Simulation summary

C6FeKLi3O12 in C2/c, No. 15 by r2SCAN+U → magnetization M 0.17 Bohr magnetons per atom
Mn2PuSe6Tl3 in C2/m, No. 12 by r2SCAN+rVV10 → magnetization M 1.08 Bohr magnetons per atom
Bi2FeO8Pd3 in P-1, No. 2 by r2SCAN+U → magnetization M 0.35 Bohr magnetons per atom
Br6CeLiNa2 in P2_1/c, No. 14 by r2SCAN+U → magnetization M 0.10 Bohr magnetons per atom
Sc3Zr3MnAs2 in P-62m by DFT (r2SCAN) → magnetization M 0.15 Bohr magnetons per atom
Co9Hf2Y in R-3m, No. 166 by DFT (r2SCAN) → magnetization M 0.97 Bohr magnetons per atom
Ba5Ca2Sr5 in C2/m, No. 12 by DFT (r2SCAN) → magnetization M 0.00 Bohr magnetons per atom
BFeH2O6P in P3_221, No. 154 by r2SCAN+U → magnetization M 0.36 Bohr magnetons per atom
Na2LaPuO6 in P21/c by DFT (r2SCAN) → magnetization M 0.00 Bohr magnetons per atom
CoRh2Sr2 in Immm, No. 71 by DFT (r2SCAN) → magnetization M 0.00 Bohr magnetons per atom
Ag2Cl8InPb in P2/m, No. 10 by r2SCAN+rVV10 → magnetization M 0.08 Bohr magnetons per atom
CoLaY3 in Pm-3m, No. 221 by DFT (r2SCAN) → magnetization M 0.00 Bohr magnetons per atom
AsGe2La4 in I-42d, No. 122 by DFT (r2SCAN) → magnetization M 0.09 Bohr magnetons per atom
Ba3FeNaO6 in R-3c, No. 167 by r2SCAN+U → magnetization M 0.00 Bohr magnetons per atom
Cl6K2Re in P4/mnc, No. 128 by r2SCAN+rVV10 → magnetization M 0.00 Bohr magnetons per atom
AgF4Pb in I4/mcm, No. 140 by DFT (r2SCAN) → magnetization M 0.00 Bohr magnetons per atom
CoGa2Sc6 in P-62m, No. 189 by DFT (r2SCAN) → magnetization M 0.31 Bohr magnetons per atom
Cu3O14P4 in P2_1/c, No. 14 by DFT (r2SCAN) → magnetization M 0.05 Bohr magnetons per atom
AgGaY3 in Cmcm, No. 63 by DFT (r2SCAN) → magnetization M 0.00 Bohr magnetons per atom
FeHf3N in Cmcm, No. 63 by DFT (r2SCAN) → magnetization M 0.00 Bohr magnetons per atom
Bi14O24W in I4/m, No. 87 by DFT (r2SCAN) → magnetization M 0.00 Bohr magnetons per atom
B2FeTa2 in Cmmm, No. 65 by DFT (r2SCAN) → magnetization M 0.00 Bohr magnetons per atom
CaNi2O9P2 in Pnma, No. 62 by r2SCAN+U → magnetization M 0.14 Bohr magnetons per atom
NpAuGa in P63/mmc by DFT (r2SCAN) → magnetization M 0.00 Bohr magnetons per atom